Simulation summary

[PET-OMAD-S (machine-learned potential)] Y2VIr2Rh (C2/m): B0 = 165 GPa